Simulation summary

At the PBE0-D3(BJ)//ωB97X-D3(BJ) level, the gas-phase dissociative electron attachment e⁻ + EtPO3H2 → CH3CH2P(O)OH⁻ + OH (parent molecule: ethylphosphonic acid) (remark: not checked against measurements) shows a thermochemical reaction threshold ΔE(0 K) of 3.26 eV.